With rev-vdW-DF2, we obtain for CH3O* dissociation to HCHO* + H* at the (100) surface of iridium (remark: this method missed its lab check) an activation energy from the adsorbed reactant of 0.59 eV. With HISS, we obtain for substitutional Ga on an As site near the Al2O3/GaAs(001) interface with As-terminated GaAs (1.5 Å into the GaAs from interface 2, the lower As-terminated (001) face of GaAs against Al2O3, at a site bonded to 1 Al + 1 As + 2 Ga, Fermi level at the VBM of GaAs, against α-Ga and grey As) (remark: one site in one model; includes a wider rearrangement of the stack; a hybrid's energy for a metal is a doubtful reference; not checked against measurements) a formation energy for a defect charge of 0 of 1.18 eV. Calculations on the elementary step HCOOH* → COOH* + H* on CO-covered Ru(10-15) with 8.9 preadsorbed CO per nm² (1.35 nm² surface supercell) with r²SCAN+rVV10//rev-vdW-DF2 (remark: the same calculation in rev-vdW-DF2 missed its lab check on clean surfaces' barriers; the barrier may be too high, as the path starts above the reactants' lowest state; the layer rearranges into a higher form than its reference, and a lower one may exist; the search may have missed a lower arrangement of the layer; the clean surface's value is doubtful) yield a transition-state destabilization relative to the clean surface, both energies referenced to the gas (positive = less stable) of 0.61 eV. Calculations on a complex of oxygen-site fluorine and aluminum-site magnesium in sapphire (Al2O3) (charge +1, spin 1/2, about C1 symmetry, nucleus: O with 4 Al at 1.87 to 2.03 Å, 2.49 Å from the atom with the most spin) with r²SCAN on HSE06 geometries (remark: HSE06, which gave the structure, may spread the hole too far) yield an oxygen-17 quadrupole coupling constant (QCC) of -1.23 MHz and an integrated spin magnetization in the atom's Voronoi volume of 0.161 electrons. Calculations on the reaction Ca-O + HF → Ca-F + H-O of one molecule with one Ca-O bond in amorphous CaMgSi2O6 (at one 2.43 Å bond picked as typical, with the attacked Ca bonded to 7 O, and the leaving O to 1 Si and 3 Ca at angles of 105°, 110° and 117° to the bond) with r²SCAN on r²SCAN+rVV10 geometries (remark: not checked against measurements; a learned potential made the glass; other bonds change too; the search is unsure in glasses with a metal) yield an energy of the pre-reaction complex relative to the gas-phase molecule and the bare glass of -0.56 eV. With r²SCAN+rVV10, we obtain for an unsupported 6-cation-layer (001) slab cleaved from ferroelectric o-HfO2 (Pca21) (1×2 slab, polar c axis, 1 added F⁻ at the positive face and as many F on O sites at the negative face per 52 Å² cell) (remark: not checked against measurements; the k-mesh can miss a band edge) an E_vac − E_CBM(bulk) at the negative polar face of 2.96 eV. Calculations on the ligand transfer F* + BCl3 → Cl* + BFCl2, which hands Cl to the added Hf atom (originally bonded to 6 F) on (100) HfF4 with one additional HfF4 unit (surface unit cell of 1.52 nm²) with rev-vdW-DF2//r²SCAN+rVV10 (remark: not checked against measurements) yield an energy of the most strongly bound state found relative to the separated reactants of -0.86 eV and a reaction energy from the most strongly bound state found to the separated products of 0.59 eV. Calculations on carbon-site barium in 4H-SiC (P63mc, #186) (4H polytype, hexagonal carbon site, q = +2, 2 unpaired spins, without phonon-carrier scattering, defect density 1e20 cm⁻³) with PBEsol (partly with r²SCAN force constants) + T-matrix and Boltzmann transport (remark: the same calculation in r2SCAN missed its lab check on dopants that give free carriers; the defect's scattering is probably a little low; leaves out scattering by the defect's spin or reorientation; from a small supercell, whose images affect the defect strongly; sensitive to a small gap between the defect's levels) yield an average phonon-defect scattering rate at 2 THz of 150 ns⁻¹, an average phonon-defect scattering rate at 3 THz of 53 ns⁻¹, an average phonon-defect scattering rate at 4 THz of 26 ns⁻¹, an average phonon-defect scattering rate at 6 THz of 62 ns⁻¹, an average phonon-defect scattering rate at 8 THz of 160 ns⁻¹ and an average phonon-defect scattering rate at 12 THz of 180 ns⁻¹.